Simulation summary

At the SevenNet-0 (machine-learned potential) level, ordered InAs0.8Sb0.2 (R3m, No. 160) shows an incompressibility of 39 GPa.